First-principles data

formula, symmetry, system, method, remark, result
"MoOCl4 + HI → Mo(OH)Cl4I (addition, gas phase)", -, -, ωB97M-V//ωB97X-D3(BJ), not checked against measurements, molar reaction enthalpy Δ_rH at T = 298 K 91.7 kJ/mol; ΔG of reaction at 100 °C and 1 bar 142.7 kJ/mol; ΔG of reaction at 200 °C and 1 bar 156.8 kJ/mol; ΔG of reaction at 300 °C and 1 bar 170.9 kJ/mol; ΔG of reaction at 400 °C and 1 bar 184.9 kJ/mol
monoclinic P21/c HfO2 doped with 9.38% Ce on the cation sites, -, "stress-free, one quasi-random Hf29Ce3O64 cell", HSE06 hybrid DFT, not checked against measurements, computed band gap (counting any defect levels) 4.17 eV
α-cristobalite SiO2(101) with 4.9 single silanols per nm², -, "surface O atom (bonded to H and Si, and to Al of the adsorbate; donating an H bond to Cl; level with the adsorbate-free surface's top heavy atom) beside the adsorbed product of the step Al-O-H* + HfCl4 → Al-O-HfCl3* + HCl (earlier: AlMe3 monomer binds at O-H and loses Me as CH4, then H2O replaces the grafted group's Me with OH, releasing CH4 (twice)), coverage 0.61 per nm²", r2SCAN ΔSCF on r2SCAN+rVV10 geometries, "its lab check passed, but had no case like this; the product may have lower forms", "O 1s XPS peak position on a binding-energy scale zeroed at the adsorbate-free surface's vacuum level and calibrated with one measured line 539.68 eV; O 1s CLS relative to the substrate component 1.71 eV; O 1s XPS shift due to initial-state effects, measured from the substrate's own peak 1.61 eV; final-state term of ΔE_B(O 1s) relative to the substrate peak 0.10 eV"
argutite (GeO2), -, "C_{i}, in the lowest form on its migration path", GGA-PBEsol, not checked against measurements, "min eig(P_ij), elastic dipole tensor, q = +4, E_F − E_VBM = 0 (positive for expansion) 10.5 eV; middle principal elastic dipole moment at charge +4, Fermi level at VBM (sign convention: positive expands the crystal) 15.8 eV; P_max(q = +4, E_F = E_VBM), largest eigenvalue of the elastic dipole tensor (positive = expansion) 33.4 eV"
formation of the H2O⁺ fragment ion via e⁻ + Ga(OH2) → Ga + H2O⁺ + 2e⁻ in the gas phase, -, -, r2SCAN-D4//ωB97X-D3(BJ), not checked against measurements, thermodynamic threshold energy at 0 K 12.59 eV
cubic Ir, "Fm-3m, #225", "unsupported (111) film with a thickness of 3.11 nm, made, 14 atomic layers, with 7.8 O atoms/nm² adsorbed in an ordered layer on the top face", RPBE on rescaled r2SCAN geometries, not checked against measurements, "oxygen adsorption energy ΔE_ads per adatom (referenced to ½ O2, negative if favorable, without zero-point correction) -1.32 eV"
reaction Cu(hfac)2* → Cu(hfac)* + hfac* on Al-terminated θ-CuAl2(001) precovered with 3.8 CH3 per nm², -, "1.83 nm² cell, hfac: hexafluoroacetylacetonate", RPBE//rev-vdW-DF2, the saddle has no imaginary mode on a rigid slab; the surface itself rearranges; the search may have missed a lower arrangement of the layer; it binds differently on the clean surface, "TS energy shift, covered minus clean surface, gas-referenced 1.53 eV"
baddeleyite-type HfO2, -, Cd_{Hf}, DD-RSH-CAM, a further charge may be stable, highest stable charge state 2 e; lowest stable net charge -2 e
gaseous ZrClBr3⁺, -, "doublet, cation of: tribromochlorozirconium", ωB97X-D3(BJ), -, Hirshfeld charge on Zr 0.70 e; Hirshfeld charge on Cl -0.05 e; algebraically smallest Hirshfeld charge of an individual bromine atom 0.01 e; Hirshfeld charge of the most positive bromine atom 0.17 e; Hirshfeld atomic spin population of zirconium -0.01; Hirshfeld atomic spin population of chlorine 0.00
W(110) at zero adsorbate coverage, -, "etch step SF6(g) → 3 F (each on 1 W) + SF3 (near the surface, with no covalent bond to it), where the SF3 is held as a cation (SF6 breaking its S-F bond), 1.13 nm² cell", transition-state theory on r2SCAN+rVV10, not checked against measurements, "base-10 logarithm of the forward rate per unoccupied site in s⁻¹, from the gas at 1 Torr, 250 °C 4.4; base-10 logarithm of the forward rate per unoccupied site in s⁻¹, from the gas at 1 Torr, 600 °C 4.2; log10 k (k in s⁻¹) at 25 °C, starting from the adsorbed state 11.4; log10 k (k in s⁻¹) at 250 °C, starting from the adsorbed state 12.1"
zinc-blende GaP, F-43m, "La on Ga's site, neutral, 1e20 defects/cm³", PBEsol (partly with r2SCAN force constants) + T-matrix and Boltzmann transport, "the same calculation in r2SCAN missed its lab check; from a small supercell, whose images affect the defect strongly; rough, as an atom is too loosely held to be harmonic", average defect scattering rate of 0.5 THz phonons from mass contrast alone 0.011 ns⁻¹; average defect scattering rate of 1 THz phonons from mass contrast alone 0.25 ns⁻¹; average defect scattering rate of 1.5 THz phonons from mass contrast alone 2.4 ns⁻¹; average defect scattering rate of 2 THz phonons from mass contrast alone 31 ns⁻¹; average defect scattering rate of 3 THz phonons from mass contrast alone 24 ns⁻¹
one Cu adatom on 0.25 ML Cl/Rh(111), -, -, GGA-PBEsol, the added element's arrangement is assumed, "nearest-neighbour distance to Cl at the saddle point for the most facile hop 2.14 angstrom; h_TS of the easiest hop (zero at the clean surface's outermost atom) 0.24 angstrom; Bader charge at the transition state for the most favourable hop 0.47 e; adatom local spin magnetic moment, magnitude, by Hirshfeld analysis at the saddle of the minimum-barrier hop 0.00 μ_B"
bare Mo(110), -, "MoO2Cl2 adsorbed on a full inhibitor layer of thiophene (bound by thiophene → C4H4S*; 2.6 per nm²), less one molecule per cell,, 1.54 nm² cell", rev-vdW-DF2//r2SCAN+rVV10, not checked against measurements, molecular ΔE_ads (negative for binding) -4.91 eV
cubic Al, "Fm-3m, #225", "cleavage along a (111) plane doped with Pt at Al sites, 3.63 Pt per nm² or 1 per 4 primitive cells of the plane, neutral cell, cut between atomic planes 2.30 Å apart", RPBE on rescaled r2SCAN geometries, not checked against measurements, "rigid ΔW_sep per Pt atom (doped minus pure crystal) 0.17 eV; maximum traction under rigid separation (estimated at the r2SCAN peak-traction opening) 12.1 GPa; relative change in maximum cleavage stress with respect to the pristine crystal, estimated at the separation where the r²SCAN traction peaks 12.0 %"
aqueous cleavage of the Si-N bond of Si(OH)2-NH in the ring Si(OH)2NH(SiH2NH)2 (a cluster model of silicon nitride) by F⁻, -, "3 further explicit waters, etchant at 1 mol/L, associative path", r2SCAN-D4/SMD//B3LYP-D4, this method missed its lab check; the change with temperature is unreliable; ωB97M-V's Si-N barriers are far below those from measured etch rates, log10 of the pseudo-first-order Eyring rate constant per bond in s⁻¹ at 80 °C and 1 mol/L etchant 3.2
amorphous gallium-zinc oxide (1:1 Ga:Zn), -, "Ga atom (neighbours O at 1.84, 1.84, 1.85 and 1.91 Å; nearest metal Ga at 3.12 Å; 4.7 Å from the defect) at an O vacancy (charge +1; the missing O was bonded to 2 Ga and 1 Zn; nearest metals Ga at 1.6 Å, Zn at 2.6 Å, Ga at 2.7 Å, Ga at 3.1 Å and Zn at 3.2 Å)", LAK on r2SCAN geometries, not checked against measurements; a learned potential made the glass; the isotropic part lacks core polarization; this form is never the stable one in HSE06, isotropic ⁶⁹Ga hyperfine interaction A_iso 24.5 MHz; ⁶⁹Ga principal hyperfine coupling (smallest in magnitude) 22.8 MHz; ⁶⁹Ga hyperfine coupling A_yy (intermediate-magnitude principal value) 23.5 MHz; ⁶⁹Ga hyperfine tensor eigenvalue of greatest magnitude 27.1 MHz